Calculated properties

PBE+D3(BJ) predicts that a two-dimensional crystal of Ta2PdS6 [C2/m] (2 monolayers) has an average nearest-neighbor distance of 2.406 Å, a distance between the outermost atomic planes of 9.397 Å and an average spacing between neighboring layers of 5.743 Å.

PET-OMat-S (machine-learned potential) gives a Fe dopant on a Ti site (Fe(Ti)) in HfTiH4 [R-3m] (1 in every 4 substituted) a ΔE_sub of 2.0 eV.

PBEsol predicts that a (111) film of Au (about 12 Å thick, with Ag for the outermost Au) (remark: doubtful) has a work function of 4.7 eV.

PBEsol predicts that the (0001) surface of dhcp Co [P63/mmc] (13.9 Å film) has a mean density of states in a window of roughly ±0.2 eV centred on EF of 0.855 states/eV per atom, a DOS spin polarization near EF of -64.11 % and a maximum local spin moment of 1.762 μ_B.

MACE-MPA-0+D3(BJ) (machine-learned potential) gives a neutral vacant Se site (Va(Se)) (site 1 of 3) in Ga4Se3S [P3m1] (32-atom cell, chemical potentials of the pure elements) a formation energy E_f of 2.9 eV.

optB88-vdW predicts that AgIn(11-20) [P3m1] (t_film = 8.2 Å) (remark: doubtful: it includes the strain energy of another functional's geometry) has a surface energy of 0.5 J/m².

PBE gives polar orthorhombic HfO2 [Pca21] (remark: doubtful: it includes the strain energy of another functional's geometry) an E_f of -3.5 eV atom⁻¹. Experimentally, HfO2 (phase not stated) has a formation enthalpy of -1118 kJ/mol.

PET-MAD-S 1.6 (machine-learned potential) gives KNaAu4 [P63mc] a bulk elastic modulus of 69 GPa.